Crystal, Symmetry, Functional, Remark, ΔH_f [eV atom⁻¹]
Hf2WTaO8, Cmmm, PBEsol, doubtful: it includes the strain energy of another functional's geometry, -2.9
cubic FeOs2Sn, Fm-3m, PBEsol, -, 0.4
tetragonal Pd4Se, P-42_1c, SCAN, doubtful: it includes the strain energy of another functional's geometry, -0.2
SnGe2SeTe2, Cm, PBEsol, doubtful: it includes the strain energy of another functional's geometry, -0.2